| crystal | symmetry | case | theory | E_vac − E_CBM [eV] |
|---|---|---|---|---|
| CuAu2F8 (copper gold fluoride) | P21/c | (010) surface plane, terminated by F over Au, from the bulk band edges | r2SCAN | 8.16 |
| fibrous red phosphorus | - | (001) surface plane, terminated by P over 3 P, from the bulk band edges | r2SCAN+rVV10 | 3.95 |